First-principles data

r²SCAN+D4 run on Sr2AgAuPSb (space group Cm) finished: energy of mixing from Sr2Ag2PSb and Sr2Au2PSb in the P-6m2 structure = 3.480 meV/atom